DFT results

At the LAK level, Zr₃Ti₃In₂C₂ (No. 115) (remark: doubtful: it includes the strain energy of another functional's geometry) shows a heat of formation of -0.55 eV/atom.
At the DFT (r2SCAN) level, MgAu₂PbSn₂ (No. 160) shows a heat of formation of -0.25 eV/atom.
At the DFT (LDA) level, Tl₂Ga₂SSe₃ (No. 156) (remark: doubtful: it includes the strain energy of another functional's geometry) shows a heat of formation of -0.34 eV/atom.
According to PBE+U, Ni₄Sn₂As₂O₁₃ (No. 44) has a heat of formation of -1.48 eV/atom.
At the DFT (r2SCAN) level, SiGe (No. 4) shows a heat of formation of 0.01 eV/atom.
At the DFT (PBE) level, W₅Ta (No. 65) shows a heat of formation of -0.04 eV/atom.
At the PBE+D3(BJ) level, HfTiI₈ (No. 3) shows a heat of formation of -1.16 eV/atom.
According to DFT (LDA), BaMg₂P₂ (No. 164) has a heat of formation of -0.98 eV/atom.
At the LAK level, Ca2TiPbO6 (Fm-3m) shows a heat of formation of -2.53 eV/atom.
At the MACE-MPA-0 (machine-learned potential) level, TiZn2 (Fd-3m) shows a heat of formation of -0.19 eV/atom.
According to DFT (LDA), AsGaY₂N₄ (No. 6) has a heat of formation of -0.98 eV/atom.
According to PET-OMAD-S (machine-learned potential), SrC₂N₂Te₂ (No. 15) has a heat of formation of -0.11 eV/atom.
At the DFT (r2SCAN) level, HfMoZrTiO₈ (No. 3) (remark: doubtful: it includes the strain energy of another functional's geometry) shows a heat of formation of -3.19 eV/atom.
At the PET-MAD-S 1.6 (machine-learned potential) level, MoP (I41md) shows a heat of formation of -0.66 eV/atom.
According to PET-MAD-S 1.6 (machine-learned potential), Zr₃Al₃C₅ (No. 194) has a heat of formation of -0.73 eV/atom.
According to DFT (PBEsol), Ga3AlAs4 (R3m) has a heat of formation of -0.35 eV/atom.
Measurements on MoN (phase not stated) find a formation enthalpy of -17 kcal/mol. At the r2SCAN+D3(BJ) level, molybdenum mononitride (MoN) (No. 194) shows a heat of formation of -0.56 eV/atom.
At the DFT (PBEsol) level, MgGeV₂O₈ (No. 38) (remark: doubtful: it includes the strain energy of another functional's geometry) shows a heat of formation of -2.06 eV/atom.
At the DFT (LDA) level, RbNaMgF₄ (No. 123) (remark: doubtful: it includes the strain energy of another functional's geometry) shows a heat of formation of -3.03 eV/atom.
At the DFT (r2SCAN) level, In₂TeSe (No. 156) (remark: doubtful: it includes the strain energy of another functional's geometry) shows a heat of formation of -0.56 eV/atom.
At the PET-OMat-S (machine-learned potential) level, RuCu (No. 65) shows a heat of formation of 0.39 eV/atom.
At the PBE+D3(BJ) level, Cd₂STe (No. 156) (P3m1 atomic arrangement with 38% mixed pairs) shows a heat of formation of -0.45 eV/atom.
At the DFT (PBEsol) level, Mo₃Co₃Ge₂Si (No. 174) shows a heat of formation of -0.27 eV/atom.
According to PBE+D3(BJ), Fe₄STe₃ (No. 38) has a heat of formation of -0.15 eV/atom.
At the DFT (PBE) level, CaSnNP (No. 160) shows a heat of formation of -0.28 eV/atom.
According to DFT (r2SCAN), BaCdOS (No. 63) has a heat of formation of -1.85 eV/atom.
According to DFT (PBE), SnGeGaSb₃Te₈ (No. 6) has a heat of formation of -0.06 eV/atom.
According to PET-MAD-S 1.6 (machine-learned potential), Sn₃C₂Ge (No. 36) has a heat of formation of 0.65 eV/atom.
According to DFT (PBEsol), Al₄PSb₂As (No. 6) has a heat of formation of -0.27 eV/atom.
According to MACE-MPA-0 (machine-learned potential), In3PSb2 (I-4m2) has a heat of formation of -0.13 eV/atom.
At the PET-MAD-S 1.6+D3(BJ) (machine-learned potential) level, CdHgI₄ (No. 12) shows a heat of formation of -0.76 eV/atom.
According to LAK, Li₂CaI₄ (No. 111) (remark: doubtful: it includes the strain energy of another functional's geometry) has a heat of formation of -1.62 eV/atom.